Simulation summary

We ran DFT (PBEsol) on beta-Ga2O3 [C2/m] (+1% biaxial strain in the (100) plane) and found that its first-shell Ga bond distance (max.) is 2.097 Å and its perpendicular strain ε<sub>⊥</sub> along the (100) normal is -1.240 %.
When ScAlGa<sub>6</sub>O<sub>12</sub> [P1] (under biaxial strain of +1.5% in the (001) plane) is calculated with DFT (PBE), the first-shell Ga bond distance (max.) is 2.370 Å and the perpendicular strain ε<sub>⊥</sub> along the (001) normal is -1.019 %.
We ran DFT (PBEsol) on InGa<sub>2</sub>As<sub>3</sub> [Imm2] (external pressure of 2 GPa) and found that its first-shell Ga bond distance (max.) is 2.445 Å and its volumetric change is -2.898 %.
We ran DFT (PBE) on ordered Al<sub>0.5</sub>Ga<sub>1.5</sub>O<sub>3</sub> [Cm] (uniaxial strain ∥ [001]: +1%) and found that its first-shell Ga bond distance (max.) is 2.104 Å and its average strain perpendicular to the loading direction is -0.310 %.